Calculated properties

* trigonal K3BrCl2 (P-3m1): HSE06 theoretical band gap 5.9 eV
* tetragonal AuZr2Mg (P4mm): r2SCAN unscreened plasma energy of free electrons 3.95 eV, least unscreened plasma energy over polarisations 3.85 eV, lowest plasmon 13.21 eV, plasmonic quality −ε1/ε2 at 633 nm 0.27, sunlight absorbed by an opaque piece 38 %, daylight through a 10 nm film 20 %
* orthorhombic Al2NiEr (Cmcm): r2SCAN reflectance (450 nm) 53 %, reflectance (550 nm) 53 %, reflectance (633 nm) 56 %, reflectance (650 nm) 57 %
* orthorhombic ZnPtMn (Imm2): r2SCAN shear modulus 60.3 GPa, Young's modulus 160 GPa, Poisson ratio 0.32, density 12.1 g/cm³, hydrostatic bulk modulus 152 GPa, universal anisotropy index 1.3